Computed values

At the r²SCAN+DMFT on the frontier bands at 600 K with U = 3.6 eV and J = 0.75 eV, paramagnetic level, VO2(M1) [P21/c] (u: 3.6, j: 0.75, bands: r2scan, kelvin: 600) shows a long-time local moment m$_{z}$ (frontier-band DMFT, PM phase) of 1 μB. According to r²SCAN+DMFT on the frontier bands at 760 K with U = 3.3 eV and J = 0.47 eV, paramagnetic, NaSe$_{2}$Ti [R$\bar{3}$m] (u: 3.3, j: 0.47, bands: r2scan, kelvin: 760) has a long-time local moment m$_{z}$ (frontier-band DMFT, PM phase) of 0.9 μB. According to r²SCAN+DMFT on the frontier bands at 600 K with U = 1.3 eV, paramagnetic, MoO$_{4}$Sb [Pna2$_{1}$] (u: 1.3, j: 0.3, bands: r2scan, kelvin: 600) has a long-time local moment m$_{z}$ (frontier-band DMFT, PM phase) of 1 μB. According to r²SCAN+DMFT on the frontier bands at 600 K, paramagnetic, Nb$_{2}$O$_{7}$Sm$_{2}$ [Fd$\bar{3}$m] (bands: r2scan, kelvin: 600) (remark: 4f moments left out) has a long-time local moment m$_{z}$ (frontier-band DMFT, PM phase) of 1 μB.